{"compound": "Cu3Ag5(11-20) surface", "space_group": "#160", "system": "thickness t = 5.6 Å", "method": "EV93", "remark": "doubtful: the k-mesh, or the interpolation on it, may be too coarse", "WF [eV]": 3.61}
{"compound": "Ni2CoB(110) surface", "space_group": "#63", "system": "thickness t = 10.3 Å", "method": "DFT-HSE06", "remark": "doubtful", "WF [eV]": 4.55}
{"compound": "hexagonal SnNi3(10-10) surface", "system": "thickness t = 9.1 Å", "method": "DFT-PBEsol", "WF [eV]": 4.51}
{"compound": "Hf2O(001) surface", "space_group": "#58", "system": "thickness t = 7.9 Å", "method": "TM", "WF [eV]": 3.41}